Computed values

AlP (F-43m) with a substitutional sulfur concentration of 1.5×10²¹ cm⁻³ (6.25% of the phosphorus sublattice), periodic array of neutral dopants, at the undoped r2SCAN lattice, no spin-orbit coupling; LAK on r2SCAN geometries (remark: not checked against measurements); doping-induced energy shift of the bottom level of the split CB edge manifold: -0.195 eV; spectral weight carried by the lowest level arising from the conduction-band-edge splitting: 32 %; doping-induced energy shift of the second level from the bottom of the split CB edge manifold: 0.003 eV; spectral weight (split conduction band edge, 2nd-lowest level): 67 %
3C-SiC (space group F-43m) doped with 1.5×10²¹ cm⁻³ V occupying 3.12% of the C sites, periodic array of neutral dopants, at the undoped r2SCAN lattice, site symmetry 3m, no spin-orbit coupling; HSE06 on r2SCAN geometries (remark: not checked against measurements; the conduction band edge is ill-defined); doping-induced conduction band edge shift ΔE_c for the lowest split level (majority spin): -1.134 eV; spectral weight of the lowest sublevel of the split conduction band edge (majority spin): 13 %; energy change from undoped to doped crystal for the second-lowest majority-spin sublevel of the conduction band minimum: -0.975 eV; SW of the second-lowest conduction-band-edge sublevel, majority spin: 25 %; doping-induced shift of the third-lowest level into which the conduction band edge splits, majority spin: 0.494 eV; w_3 of the split conduction band minimum (majority spin): 38 %
4H-SiC (P63mc) with Bi on 0.781% of the Si sites (3.8×10²⁰ cm⁻³), periodic array of neutral dopants, site beside 4 C (quasi-cubic), at the undoped r2SCAN lattice, site symmetry 3m, no spin-orbit coupling; r2SCAN meta-GGA (remark: not checked against measurements; another form is close in energy, and other methods may prefer it); dopant-induced shift of the lowest split conduction-band-edge level in the minority spin channel: -0.238 eV; spectral weight carried by the lowest level split from the bottom of the conduction band, for minority spin: 13 %; doping-induced energy shift of the second-lowest CBM sublevel, minority spin: -0.024 eV; spectral weight of the next-to-lowest minority-spin level formed by the splitting of the bottom of the conduction band: 66 %; third-lowest conduction band edge sublevel shift on doping (minority spin): 0.062 eV; spectral weight of the third-lowest CBM-derived level (minority spin): 17 %
4H-SiC:Ti (P63mc, 1.56% of C sites, [Ti] = 7.6×10²⁰ cm⁻³), periodic array of neutral dopants, site beside 4 Si (quasi-cubic), at the undoped r2SCAN lattice, site symmetry m, no spin-orbit coupling; TASK on r2SCAN geometries (remark: not checked against measurements); doping-induced energy shift of the bottom level of the split CB edge manifold: -0.049 eV; spectral weight carried by the lowest level arising from the conduction-band-edge splitting: 52 %; doping-induced energy shift of the second level from the bottom of the split CB edge manifold: 0.081 eV; spectral weight (split conduction band edge, 2nd-lowest level): 8 %; shift ΔE of the third-lowest CBM-derived level upon doping: 0.377 eV; spectral weight of the third-lowest split conduction-band-edge level: 19 %
F-43m SiGe host with sulfur incorporated at 3.12% of the germanium lattice positions (7.3×10²⁰ cm⁻³), ordered alloy, periodic array of neutral dopants, at the undoped r2SCAN lattice, site symmetry -43m, no spin-orbit coupling; HSE06 on r2SCAN geometries (remark: not checked against measurements; another form is close in energy, and other methods may prefer it; its carriers are neither clearly free nor bound; the conduction band edge is ill-defined); doping-induced energy shift of the bottom level of the split CB edge manifold: -0.341 eV; spectral weight carried by the lowest level arising from the conduction-band-edge splitting: 42 %; doping-induced energy shift of the second level from the bottom of the split CB edge manifold: 0.015 eV; spectral weight (split conduction band edge, 2nd-lowest level): 23 %; shift ΔE of the third-lowest CBM-derived level upon doping: 0.221 eV; spectral weight of the third-lowest split conduction-band-edge level: 34 %
orthorhombic Pmc2₁ MgZnO₂ with Ta at 1.3×10²¹ cm⁻³ on 6.25% of Mg sites, ordered alloy, periodic array of neutral dopants, at the undoped r2SCAN lattice, site symmetry 1, no spin-orbit coupling; LAK on r2SCAN geometries (remark: not checked against measurements; another form is close in energy, and other methods may prefer it); doping-induced energy shift of the bottom level of the split CB edge manifold: -0.931 eV; spectral weight carried by the lowest level arising from the conduction-band-edge splitting: 42 %; doping-induced energy shift of the second level from the bottom of the split CB edge manifold: 0.489 eV; spectral weight (split conduction band edge, 2nd-lowest level): 52 %
hexagonal AlN (P63mc) with Pb substituting for 2.78% of the Al atoms (1.3×10²¹ cm⁻³), periodic array of neutral dopants, at the undoped r2SCAN lattice, no spin-orbit coupling; HSE06 on r2SCAN geometries (remark: not checked against measurements; the conduction band edge is ill-defined); dopant-induced shift of the lowest split conduction-band-edge level in the minority spin channel: -1.477 eV; spectral weight carried by the lowest level split from the bottom of the conduction band, for minority spin: 27 %; doping-induced energy shift of the second-lowest CBM sublevel, minority spin: 0.259 eV; spectral weight of the next-to-lowest minority-spin level formed by the splitting of the bottom of the conduction band: 71 %
hexagonal AlN (P63mc) with O substituting for 2.78% of the N atoms (1.3×10²¹ cm⁻³), periodic array of neutral dopants, at the undoped r2SCAN lattice, no spin-orbit coupling; TASK on r2SCAN geometries (remark: not checked against measurements); doping-induced energy shift of the bottom level of the split CB edge manifold: -0.324 eV; spectral weight carried by the lowest level arising from the conduction-band-edge splitting: 89 %; doping-induced energy shift of the second level from the bottom of the split CB edge manifold: 0.998 eV; spectral weight (split conduction band edge, 2nd-lowest level): 10 %